Computed values

| compound | symmetry | functional | calculated E_g (direct) [eV] |
|---|---|---|---|
| ZnCrF7 | Imma, orthorhombic | hybrid DFT (HSE06) | 2.08 |